DFT results

formula, space group, functional, lowest optical phonon frequency at Γ (imaginary shown as negative) [cm-1]
NbCo2Pt, "P4/mmm, tetragonal", SevenNet-0 (machine-learned potential), 59.76